Calculated properties

ZB GaAs, rhodium in an interstitial position (Rh_{i}), net spin 2 μB at charge +1 and 1 μB at charge 0 by DD-r2SCAN -> mass-weighted displacement ΔQ between charge states +1 and 0 4.06 amu^½ Å, maximum displacement of any atom between the q = +1 and q = 0 geometries 0.23 angstrom
Co(C2HO4)(H2O)5²⁺ (aq), octahedral, singlet, ligand bound by 1 carboxyl O, protonated at carboxyl O; ligand, in any protonation state: oxalate by ωB97M-V/SMD//B3LYP-D4 with 12 explicit outer waters (remark: a structure keeps a stray imaginary mode) -> intrinsic atomic orbital charge summed over the explicit outer waters 0.86 e
zincblende Si0.5Ge0.5 (No. 216), tin on the germanium site next to hydrogen in an interstitial position (Sn_{Ge}–H_{i}), an ordered alloy, charge 0, spin 1/2, about C3v symmetry, nucleus: Si with 3 Ge at 2.39 to 2.40 Å and 1 Sn at 2.55 Å, 2.55 Å from the atom with the most spin, mean of 3 alike by HSE06 (remark: this charge is never the stable one; sensitive to the k-mesh; rough, as it's sensitive to the k-mesh; the isotropic part lacks core polarization) -> eigenvalue of A(²⁹Si) closest to zero -0.73 MHz, intermediate-magnitude principal value of the ²⁹Si hyperfine tensor -1.82 MHz, ²⁹Si principal hyperfine coupling constant of largest magnitude -11.9 MHz
gas-phase ion-pair formation e⁻ + GaCl2(SMe) → GaCl2⁻ + SMe⁺ (rearranged) + e⁻ by PBE0-D3(BJ)//ωB97X-D3(BJ) (remark: not checked against measurements) -> thermochemical threshold at 0 K 8.22 eV
amorphous W39Si23N38 with one added La atom, relaxed from the largest voids, mean over sites by r²SCAN (remark: a learned potential made the glass) -> Bader partial charge of lanthanum at rest, not at the saddle point 1.75 e, atomic volume of La at its relaxed site from Bader analysis 18.9 Å^3, La magmom, relaxed site 0 μ_B, nearest-neighbor distance of La in the relaxed structure 2.38 angstrom
bare TiN(100) surface, Cl atom (bonded to Si, and to Ti of the surface; Cl-Si 2.35 Å, Cl-surface Ti 2.52 Å; one of 2 alike) of intact adsorbed SiMeCl3, coverage 0.86 per nm² by RPBE ΔSCF on r2SCAN+rVV10 geometries (remark: not checked against measurements; at best metastable, as a reacted form is lower) -> core-level Cl 2p3/2 binding-energy shift (relative to Cl bonded to Si in gaseous SiMeCl3, after adding the adsorbate-free surface's work function) -4.07 eV
product complex of the gas-phase ligand exchange Co(Me-amd)2 + AlCl3 → Co(Me-amd)Cl + Al(Me-amd)Cl2, quartet; Me-amd: N,N'-dimethylacetamidinate by ωB97X-D3(BJ) -> α minus β electron population on the first reactant's atoms 2.82
bixbyite La2O3, tantalum in an interstitial position (Ta_{i}) by DD-RSH-CAM (remark: a lower state may be missing; spin-orbit coupling matters here, and is left out; less sure for a partly filled d or f shell; r2SCAN misplaces the host's 4f levels; a charge may not be stable; the host's gap may be too wide; this method missed its lab check) -> (+4/+3) level relative to the valence band maximum 4.41 eV, (+4/+3) level's depth below the conduction band minimum 1.81 eV, (+3/+2) level relative to the valence band maximum 4.45 eV, (+3/+2) level's depth below the conduction band minimum 1.77 eV, (+2/+1) level relative to the valence band maximum 5.27 eV, (+2/+1) level's depth below the conduction band minimum 0.95 eV